DFT-r2SCAN predicts that the (100) facet of zircon GdVO4 has an ionization potential of 7.52 eV.
the RPA on formation and cohesion (on r2SCAN's orbitals) gives scheelite-type BaWO4 [I41/a] an atomisation energy per atom within the random phase approximation (RPA) of 6.15 eV per atom and a formation energy in the random phase approximation of -2.81 eV per atom. As measured, it has a formation enthalpy of -407.7 kcal/mol (298 K).
r2SCAN+U gives Fe23O25 [P-1, triclinic] a K_0 of 170 GPa. When Fe0.92O (alloy, rock-salt (B1), Fm-3m) is measured, the bulk modulus is 147 GPa (298 K, isothermal, pressure derivative fixed at 4, diamond-anvil x-ray diffraction).
r2SCAN+rVV10 gives Rb2K4Zn2O5 [P42/mnm] a volumetric mass density of 3.42 g/cc, an energy relative to the most stable decomposition products of 1 meV atom⁻¹ and a cohesion energy of 3.22 eV per atom.